Simulation summary

Compound, Space group, Theory, Result
trigonal La8C3N12, "P-31m, #162", hybrid DFT (HSE06), computed band gap E_g 3.03 eV
monoclinic WYN3, "C2/c, #15", DFT (r2SCAN), net magnetization 0.00 μ_B/atom
monoclinic WCrO6, "P21/c, #14", r2SCAN+rVV10, bulk modulus B_0 36 GPa
tetragonal Al4Ir4Ba, "P4/nmm, #129", r2SCAN+rVV10, computed band gap E_g 0.00 eV
rhombohedral In9Mg, "R-3m, #166", r2SCAN+rVV10, shear elastic modulus 4 GPa; tensile modulus 12 GPa
tetragonal Al2CuAgTe4, "I-4, #82", HSE06 with spin-orbit coupling, difference between the direct and fundamental band gaps (HSE06+SOC) 0.00 eV; SOC-induced band gap narrowing (HSE06) 0.21 eV
tetragonal WTi4B2HTe, "I4/mcm, #140", DFT (r2SCAN), E_f -0.68 eV per atom
PbCu4Au3O12, Im-3, r2SCAN+U, shear elastic modulus 83 GPa; tensile modulus 217 GPa